Calculated properties

Formula	Space group	Case	Theory	Remark	Result
CO on Ge(111) terminated by one H atom per surface Ge atom	-	molecularly adsorbed at 0.80 per nm²	r2SCAN+rVV10	-	surface preparation energy (distortion to the adsorption geometry) 0.00 eV; molecular deformation energy on adsorption 0.00 eV; interaction energy of the deformed adsorbate and surface -0.07 eV; nonlocal dispersion contribution to the adsorption energy -0.06 eV; zero-point energy change upon adsorption (ΔZPE) 0.01 eV; highest adsorbate harmonic frequency 2187 1/cm
amorphous Ga2O3 with one added Ni atom	-	total charge +2, EF halfway between the band edges, sample mean over cells with the metal at each cell's lowest-energy site	r2SCAN+rVV10 on r2SCAN geometries	not checked against measurements; a learned potential made the glass	solution energy with bulk nickel as the reference state -1.33 eV; solution energy relative to a free Ni atom -6.18 eV
wurtzite aluminum nitride	P63mc, hexagonal	Ir-on-Al substitution, spin magnetic moments of 2 and 3 μB in charge states 0 and -1, respectively	r²SCAN	such barriers missed their lab check, and real ones can be far lower	classical electron-capture energy barrier from the crossing of the configuration-coordinate curves, initial charge 0 0.46 eV; electron capture barrier from Marcus theory (initial charge state 0) 0.48 eV; non-radiative hole-capture barrier by Marcus theory, starting from charge state -1 0.86 eV
otherwise H-terminated Si(111)	-	reaction Si3H8(g) → Si2H5* + SiH3* (dissociative adsorption) at two neighbouring top atoms (bare Si and bare Si), 1.15 nm² simulation cell	r2SCAN+rVV10	this method missed its lab check on barriers; a lower path may exist	activation barrier from the adsorbed state 0.52 eV; ETS − E(separated reactants) 0.13 eV; activation energy for the back reaction 2.96 eV; effective energy barrier (largest climb from any state to any later state on the path) 0.52 eV
BF3 on fluorinated β-phase Ga2O3(010) with terminal and bridging F densities of 2.9 and 8.7 nm⁻²	-	molecularly adsorbed at 0.73 per nm²	r2SCAN+rVV10	the surface is metastable, as it has a lower form	adsorbate net charge from Bader analysis 0.02 e; adsorption-induced vacuum level shift 0.15 eV
amorphous ternary oxide containing indium and gallium in a mole ratio of 1 to 2	-	O atom (bonded to 1 In and 2 Ga; 3.61 Å from the defect) (the lower in shift of 2 such) at an O vacancy with one H 2.7 Å away (charge -1; as H on metal; the missing O was bonded to 1 In and 2 Ga; the metals nearest to the vacant site are Ga at 0.8 Å, In at 2.3 Å, Ga at 2.8 Å, Ga at 3.2 Å and Ga at 3.5 Å)	r²SCAN	not checked against measurements; a learned potential made the glass; metals trap two of the electrons, and in HSE06 such forms are almost never as stable as charge +1; without the cell's charged background, about 0.2 eV higher per unit of positive charge; with the core hole its sign may differ	O 1s binding energy shift in the initial-state approximation, relative to the O mean in the pristine film -0.39 eV; initial-state chemical shift of the O 1s XPS binding energy from the same atom's defect-free value 0.10 eV
wurtzite indium(III) nitride	P63mc, hexagonal	Si-on-In substitution, q = +1, w/o free-carrier scattering, directional avg.	HSE06 (partly with r2SCAN force constants) + T-matrix and Boltzmann transport	the same calculation in r2SCAN missed its lab check on dopants that give free carriers; the defect's scattering is probably a little low	defect concentration for a 10% reduction in lattice thermal conductivity at 300 K 5.2e+18 cm^-3; defect concentration for a 50% reduction in lattice thermal conductivity at 300 K 1e+20 cm^-3
diffusion of the Si self-interstitial along the Σ11 (113)[1-10] symmetric tilt grain boundary in fluorite CoSi2	-	-	r²SCAN	not checked against measurements; the defect's lowest form includes an antisite, and might come apart	energy of the defect at the boundary minus that of the same defect in bulk CoSi2 0.11 eV
ordered Hf0.5Zr0.5O2	Pc, monoclinic	defect pair of a F-on-O substitution and a F-on-O substitution, polar orthorhombic phase, Hf and Zr in alternate (001) planes, charge -1, spin 1/2, on the O site with 1 Hf and 2 Zr at a mean 2.11 Å and the O site with 1 Hf and 2 Zr at a mean 2.11 Å, about C1 symmetry, nucleus: Hf with 7 O at 2.04 to 2.26 Å, 5.79 Å from the atom with the most spin	r2SCAN on HSE06 geometries	hardly checked against measurements for such a metal; this charge is never the stable one; the isotropic part lacks core polarization	isotropic hyperfine coupling constant of ¹⁷⁷Hf 18.5 MHz; ¹⁷⁷Hf anisotropic hyperfine parameter b (A∥ = a + 2b) 0.48 MHz
reaction of Si(NHSiH3)F2-NHSiH3 (Si3N4 cluster model) with two HF in water to break the Si–N bond	-	associative reaction path, 1 M etchant as a preformed complex, 3 added explicit waters	PBE0-D3(BJ)/SMD//B3LYP-D4	this method missed its lab check	G_rel of the reactant complex (RC) at 25 °C, with the infinitely separated reactants set to zero 26.7 kJ/mol; relative Gibbs energy of TS1 (Si-F bond forming and H transfer, 25 °C, separated reactants taken as zero) 45.7 kJ/mol; free-energy difference at 25 °C (first intermediate, an adduct, minus separated reactants) 23.2 kJ/mol; ΔG(IM2) relative to isolated reactants (adduct, T = 25 °C) 0.5 kJ/mol; Gibbs energy of the third reaction intermediate (adduct) minus the summed Gibbs energies of the individual reactants at 25 °C 19.4 kJ/mol; Gibbs free energy change from the separated reactants to the fourth intermediate (an adduct) at 25 °C -26.8 kJ/mol
low quartz (silicon dioxide)	-	defect pair of a C-on-O substitution and a S-on-O substitution, most favourable atomic arrangement for each defect charge	r²SCAN	not checked against measurements	lowest principal elastic dipole moment at charge 0 (positive sign: defect expands the lattice) -2.6 eV; middle principal value of the elastic dipole tensor Pij at q = 0 (positive = expands the crystal) 6.1 eV; largest principal value of the elastic dipole tensor in charge state 0 (positive for lattice expansion) 7.7 eV
clean W(110)	-	F atom (bonded to 3 W of the surface; one of 2 alike) of reacted ClF3 (split into Cl (on W) and 3 × F (on W)), at a coverage of 0.88/nm²	RPBE ΔSCF on r2SCAN+rVV10 geometries	not checked against measurements; other products may be lower	ΔEB(F 1s) + Φ(adsorbate-free surface), relative to the average over 3 F bonded to Cl in gaseous ClF3 -3.55 eV